Computed values

PBEsol gives N diffusion along the Σ9 (114)[1-10] symmetric tilt grain boundary in bcc Mo (remark: the same calculation in r2SCAN missed its lab check) an energy change on segregation from the lowest-energy site in bulk Mo (negative if energetically favourable) of -2.26 eV.